First-principles data

formula & space group & theory & result \\
\hline
CaMgPb2 & Fm-3m & DFT-r2SCAN & ΔH$_{f}$ -0.36 eV atom⁻¹ \\
Be$_{2}$Ga$_{2}$O$_{5}$ & C222$_{1}$ & DFT-r2SCAN & electron effective mass for density of states calculations 0.38 m₀; effective electron mass m$_{n}$* in the direction of lowest mass 0.36 m₀; m*$_{e}$ along the heaviest axis 0.41 m₀; energy separation to the next conduction band at the CBM 3.04 eV; m*$_{DOS}$,h 8.04 m₀; hole effective mass in the lightest direction 1.86 m₀ \\
Y$_{3}$GeC & Pm-3m & r2SCAN+rVV10 & width of the hyperbolic energy window 0.00 eV; CIELAB chroma C*$_{ab}$ 7; lightness index L* 72; CIELAB a* -1; b* value 7; minimum ħω_p over polarizations 3.45 eV \\
Mg3SbI3 & Pm-3m & r2SCAN+rVV10 & average volume per atom 29.9 Å³/atom \\